Formula & Functional & Enthalpy of reaction at 298 K [kJ mol⁻¹] \\
\hline
gas-phase reaction GeEt4 + HF → GeEt3F + C2H6 & CCSD(T)//PBE0-D3(BJ) & -88.1 \\